Simulation summary

1. (001) cubic YGaF₆ surface (Fm-3m), slab thickness = 16.2 Å: DFT-HSE06 electron affinity 3.0 eV
2. BaAgBi (P4/nmm), (100) surface, 7.5 Å film: r2SCAN+D3(BJ)-ATM electron affinity 3.1 eV
3. TlCdBr3 (Pnma), (010) surface, 6.1 Å film: DFT-HSE06 electron affinity 3.0 eV
4. (010) monoclinic Ca₄PBr₅ surface (C2/m), slab thickness = 8.3 Å: DFT-HSE06 electron affinity 2.2 eV
5. TlOCl (thallium oxychloride), free-standing 2D crystal: r2SCAN+rVV10 electron affinity 6.4 eV
6. Ba4SbTe2Br (I4/mmm), (100) surface, 3.4 Å film: rev-vdW-DF2 electron affinity 2.6 eV
7. orthorhombic Bi₂O₂S (bismuth oxysulfide) (Pnnm), (100) surface, slab thickness = 7.6 Å: r2SCAN+rVV10 electron affinity 3.1 eV
8. (010) orthorhombic AgHgSI surface (P2₁2₁2₁), slab thickness = 11.3 Å: TASK electron affinity 3.3 eV
9. triclinic ordered ReS₁.₅Se₀.₅ (P-1), free-standing 2D crystal, 1-layer: DFT (LDA) electron affinity 4.7 eV
10. (010) monoclinic LiSnBr₃ surface (P2₁/m), slab thickness = 6.5 Å: MS-PBEl electron affinity 3.5 eV
11. orthorhombic copper germanate, free-standing 2D crystal, 1-layer: HSE06+D3(BJ) (remark: not the ground state) electron affinity 4.7 eV
12. IrSF, free-standing 2D crystal: DFT-r2SCAN (remark: doubtful) electron affinity 3.8 eV